Simulation summary

monoclinic ordered VSeBr0.25Cl0.75 (Cm) by HSE06+D3(BJ) → cell volume per atom 20.7 Å³/atom